We ran DFT-LDA on Ca substituting for Rb in RbTe (Pbam) (1 in 16) and found that its total spin moment per cell is 0.905 μ_B and its largest single-site spin moment (m_max) is 0.170 μ_B. When Hf1 O8 Ti1 V2 (Cmmm) is calculated with MACE-MPA-0 (machine-learned potential) (remark: without LO-TO splitting), the maximum zone-center phonon frequency (no LO-TO splitting) is 726 cm⁻¹. When Ba5 O8 Sr1 Zr1 (Immm) is calculated with r2SCAN meta-GGA, the isotropic shear modulus μ (Hill approximation) is 43.44 GPa, the Hill-averaged Young's modulus is 110.7 GPa, the enthalpy of mixing ΔH_mix from the Fm-3m end members Sr6ZrO8 and Ba6ZrO8 is 11.60 meV/atom, the νH is 0.274, the longitudinal wave velocity of the polycrystalline aggregate is 5.073 km s⁻¹ and the transverse elastic wave velocity in the polycrystal is 2.831 km s⁻¹. When the (100) surface of Ga5 N2 P3 (Imm2) (d_slab = 7.1 Å) is calculated with HSEsol, the EA is 3.71 eV. We ran GGA-PBEsol on the (10-10) surface of Sc3RhIn3Sn2 (P-62m) (6.3 Å film) and found that its specific surface energy is 0.93 J m⁻². We ran r2SCAN meta-GGA on Te substituting for As in AlB3P3As (Pm) (1 in 8) and found that its theoretical widest band gap in the vicinity of the Fermi level is 0.437 eV and its theoretical highest occupied to lowest unoccupied eigenvalue gap is 0.000 eV. We ran GGA-PBEsol on the (110) surface of L10 PdCd (d_slab = 4.2 Å) and found that its specific surface energy is 1.22 J m⁻². When CaScAuTe3 (P21/m) is calculated with GGA-PBEsol, the B0 is 44 GPa.